First-principles data

Task: estimate the r2SCAN+rVV10 result for SrCuAlTe3 (space group P21/m).
Answer: E_form -0.85 eV atom⁻¹

Q: What does r²SCAN give for HoCo3B2 (space group #191)?
A: The E_form is -0.45 eV atom⁻¹.

Q: What does r²SCAN give for LaAg3Sn2 (space group #12)?
A: The E_form is -0.36 eV atom⁻¹.

Task: estimate the r²SCAN result for Ru5Rh4 (space group #139).
Answer: E_form 0.03 eV atom⁻¹

Q: What does r2SCAN+rVV10 give for C4H12Cl2FeO4 (space group #14)?
A: The E_form is -0.65 eV atom⁻¹.

Task: estimate the r²SCAN result for HfGaGe (space group Cmcm).
Answer: E_form -0.49 eV atom⁻¹

Q: What does r2SCAN+rVV10 give for C6H10O3 (space group #15)?
A: The E_form is -0.45 eV atom⁻¹.

Task: estimate the r²SCAN result for KNa2IrN2 (space group Pnnm).
Answer: E_form -0.17 eV atom⁻¹

Q: What does r²SCAN give for HfPd4Zn2Ga (space group P4/mmm)?
A: The E_form is -0.62 eV atom⁻¹.

Q: What does r2SCAN+rVV10 give for TlBaPuCl6 (space group #163)?
A: The E_form is -2.30 eV atom⁻¹.

Q: What does r²SCAN give for RbBa2P5O15 (space group #7)?
A: The E_form is -2.67 eV atom⁻¹.

Task: estimate the r2SCAN+rVV10 result for RbSiHSe3 (space group #12).
Answer: E_form -0.71 eV atom⁻¹